DFT results

HSE06@PBE predicts that a free-standing 2D crystal of HfO2 (P-3m1) (2 monolayers) has a calculated band gap of 6.55 eV. In experiments on bulk HfO2 (amorphous), the band gap is 5.7 eV (electron energy loss spectroscopy).
HSE06@PBE gives a (010)-oriented surface of sinoite (Si2N2O) (11.1-Å-thick slab) a calculated band gap of 4.55 eV.
PBEsol+U predicts that a free-standing 2D crystal of ordered W0.5Mo0.5O2 has a calculated band gap of 1.09 eV.
HSE06@PBE predicts that the (010) surface of InGaPAs (Cm) (6.2 Å film) has a calculated band gap of 1.09 eV.
HSEsol predicts that a free-standing 2D crystal of GeSSe (P3m1) (1L) has a calculated band gap of 0.69 eV.
GGA-PBE predicts that a ZnGaPS(11-20) slab (R3m) (3.8-Å-thick slab) has a calculated band gap of 2.55 eV.
HSE06@PBE predicts that an α-quartz SiO2(0001) slab (9.1-Å-thick slab) has a calculated band gap of 5.63 eV. Measurements on bulk SiO2 (quartz, P3121) find a band gap of 9.0 eV (approximate).
HSE06@PBE gives a GeSi2(001) slab (C2/c) (16.2-Å-thick slab passivated with hydrogen) a calculated band gap of 1.17 eV.